Sr3Ga3Ge2NbO14 (P321), (10-10) slab, O termination above Sr by DFT (r2SCAN) => energy of occupied surface states above the valence band maximum 1.02 eV, direction-averaged surface stress (tensile positive) -0.7 N/m
GeS2 (P42/nmc), nickel replacing germanium (Ni_Ge) by r2SCAN+rVV10 with HSE06 band edges (remark: further charges may be stable) => no. of unpaired e⁻ (charge 0) 4, no. of unpaired e⁻ (charge -1) 3, no. of unpaired e⁻ (charge -2) 2